{"compound": "Rb₂TlVOF₅", "space_group": "I4mm", "method": "r2SCAN+U", "V magnetic moment [μB]": 0.75, "O magnetic moment [μB]": -0.10}
{"compound": "Ni₂PdSi", "space_group": "Cmcm", "method": "DFT (r2SCAN)", "Ni 3d orbital occupancy per atom": 8.9, "band center ε_3d − EF of occupied Ni states [eV]": -1.89, "Pd 4d orbital occupancy per atom": 9.3, "band center ε_4d − EF of occupied Pd states [eV]": -3.45, "Si 3p orbital occupancy per atom": 3.0, "band center ε_3p − EF of occupied Si states [eV]": -4.70}
{"compound": "CoIr", "space_group": "Cm", "method": "DFT (r2SCAN)", "cobalt 3d density of states at the Fermi energy per eV per cobalt atom": 0.89, "iridium 5d density of states at the Fermi energy per eV per iridium atom": 0.75}
{"compound": "La2FeSn2", "space_group": "C2/m", "method": "DFT (r2SCAN)", "electronic density of states at the Fermi level N(EF) [per eV per atom]": 0.47}